First-principles data

Calculations on the ordered Mo0.75W0.25Si2 (010) surface (space group Immm) (film 7.9 angstroms in thickness) with rSCAN (remark: doubtful: it includes the strain energy of another functional's geometry) yield a γ_surf of 2.4 J/m2.
Calculations on the ordered Al0.75In0.25 (100) surface (space group I4/mmm) (film 8.4 angstroms in thickness) with DFT-r2SCAN (remark: doubtful: it includes the strain energy of another functional's geometry) yield a γ_surf of 0.8 J/m2.
Calculations on copper on the lithium site in LiFeP (space group P4/nmm) (doped with 25% copper) with rSCAN yield an electronic DOS in a window of about ±0.4 eV centered on the Fermi energy of 0.527 states/eV per atom.
Calculations on alpha-LiAlO2 (space group R-3m) with HSE06@PBE yield a calculated largest spacing between adjacent energy levels near the Fermi level of 8.342 eV and a calculated highest occupied to lowest unoccupied eigenvalue gap of 8.342 eV.
Calculations on TiGeSi (space group F222) with AM05 yield an electronic DOS in a window of about ±0.4 eV centered on the Fermi energy of 0.362 states/eV per atom.
With DFT-r2SCAN, we obtain for lead on the aluminum site in strontium lanthanum aluminate (space group I4mm) (site fraction 1/5) a unit cell dimension a of 3.859 Å, a c of 12.69 Å, an average bond length at the dopant site (6 nearest neighbors) of 2.222 Å and a ΔV_atom/V_atom of 6.530 %.
With DFT-r2SCAN, we obtain for oxygen on the fluorine site (site 4 of 4) in GaAl2F9 (space group Cmmm) (site fraction 1/18) a net spin magnetisation per cell of 1 Bohr magnetons and a maximum atom-resolved spin moment of 0.743 Bohr magnetons.
Calculations on Zr3Ti10Mo2N15 (space group C2/m) (two widely spaced dopants) with r2SCAN+SOC yield an electronic DOS in a window of about ±0.4 eV centered on the Fermi energy of 0.376 states/eV per atom.
With LAK, we obtain for bismuth on the germanium site in GeSiN2O (space group Cm) (doped with 25% bismuth) a net spin magnetisation per cell of 1 Bohr magnetons and a maximum atom-resolved spin moment of 0.297 Bohr magnetons.
Calculations on TiBiFeRuO6 (space group R3) with PW91 yield an electronic DOS in a window of about ±0.4 eV centered on the Fermi energy of 0.575 states/eV per atom, a spin polarization near E_F of -52.71 % and a maximum atom-resolved spin moment of 3.597 Bohr magnetons.
With DFT-r2SCAN, we obtain for the WTiO4 (100) surface (space group Imm2) (film 6.0 angstroms in thickness) a net spin moment of 0.1 Bohr magnetons per atom.
With PBE+D3(BJ), we obtain for a freestanding sheet of SnSSe (space group Pm) (1 layer thick) an ionization potential (IP) of 6.1 eV.